Simulation summary

When SrSc₂Se₄ [Cmcm] is calculated with r²SCAN+rVV10, the C11 is 125 GPa, the C12 is 41.4 GPa, the C13 is 37.2 GPa, the C22 is 99.7 GPa, the C23 is 50.1 GPa and the C33 is 104 GPa.

We ran r²SCAN+rVV10 on In₂Se₅ [Cc] and found that its C11 is 55.1 GPa, its C12 is 12.6 GPa, its C13 is 10.7 GPa, its C22 is 37.2 GPa, its C23 is 13.2 GPa and its C33 is 30.6 GPa.

We ran r2SCAN on FeRuIr4 [Pmmm] and found that its C44 is 210 GPa, its C55 is 111 GPa and its C66 is 240 GPa.

When YMgCo2Ni2 [Imm2] is calculated with r2SCAN, the C44 is 62.8 GPa, the C55 is 55.8 GPa and the C66 is 37.3 GPa.